DFT results

At the PET-OMat-S (machine-learned potential) level, Ni2Si2Zr [I4/mmm] (remark: without LO-TO splitting) shows an ω_max(Γ) of 483 1/cm. At the HSE06 level, AlMoN2 [I41/amd] shows a calculated energy gap of 0.00 eV.